C18H24CdN10O6 in P-1, electrons in the conduction band | HSE06 + spin-orbit coupling (remark: The electrons are so heavy that they may hop rather than move in bands, which the calculation assumes) | largest ratio of power factor to scattering time at room temperature: 1.3 ×10¹⁰ W/(m K² s) | largest ratio of power factor to scattering time at 600 K: 0.95 ×10¹⁰ W/(m K² s) | largest ratio of power factor to scattering time at 900 K: 0.69 ×10¹⁰ W/(m K² s)
Rb6Si10O23 in Amm2 | r2SCAN | longitudinal piezoelectric e constant maximised over direction: 0.09 C/m² | piezoelectric coefficient d_33 maximized over crystal orientation: 1.4 pC/N | largest shear piezoelectric strain coefficient: 3.1 pC/N | hydrostatic piezoelectric strain coefficient (magnitude): 0.8 pC/N | effective g_33 along the optimum direction: 22.5 mV m/N | maximum thickness-mode electromechanical coupling coefficient k_t²: 0.2 %
KCrP2Se7 in C2 | r2SCAN+rVV10 (remark: has imaginary modes; without LO-TO splitting) | highest Γ-point phonon frequency: 462 cm⁻¹
SrY4Si3O13 in P6_3 | r2SCAN | switching energy barrier ΔE (upper limit): 150 meV per atom | upper bound on the polar well depth: 133 meV per atom | E_nonpolar − E_polar: 133 meV per atom
blödite-type Na2Cd(SO4)2·4H2O | r2SCAN | RMS atomic displacement (Na, a axis, 298 K): 0.143 angstrom | rms vibrational amplitude of Na in the b direction at 298 K: 0.138 angstrom | u_rms of Na along c at 298 K: 0.128 angstrom | RMS atomic displacement (Cd, a axis, 298 K): 0.122 angstrom | rms vibrational amplitude of Cd in the b direction at 298 K: 0.114 angstrom | u_rms of Cd along c at 298 K: 0.111 angstrom
BaCa2O3 in P-3m1 | r2SCAN | frequency of the strongest IR mode: 211 cm⁻¹ | integrated intensity of the strongest infrared absorption band: 2586 km/mol | total IR intensity: 4383 km/mol | maximum polar-mode LO frequency ω_LO: 515 cm⁻¹
Cu2CdGeSe3S in Cm | r2SCAN + spin-orbit coupling (remark: The undoped crystal's own electrons and holes change the coefficient by 10 μV/K or more up to 10¹⁹ per cm³ at 600 K and up to 10²⁰ at 900 K, and the second set's often at heavier doping and lower temperature too. Those values, of which some even have their sign reversed, hang on the gap, and on giving electrons and holes the same relaxation time. r2SCAN usually makes a gap too narrow. HSE06 gives these bands a gap of 0.97 eV) | intrinsic thermopower along the third most conductive direction at room temperature: -399 μV/K | intrinsic thermopower along the third most conductive direction at 600 K: -179 μV/K | intrinsic thermopower along the third most conductive direction at 900 K: -118 μV/K
Z phase (CrNbN) | r2SCAN | pressure shift rate of the highest-frequency vibrational mode: 3.3 cm-1/GPa | Grüneisen parameter γ_i of the highest-wavenumber mode: 1.33 | lowest mode Grüneisen constant from 50 cm-1 upwards: 0.52 | bulk modulus: 224 GPa